Computed values

[r2SCAN meta-GGA] Sr2Ni2Ir (space group C2/c): mean interband ε2 from 800 to 2500 nm = 27
[r2SCAN meta-GGA] PdAg2Au3 (space group Fddd): mean interband ε2 from 800 to 2500 nm = 18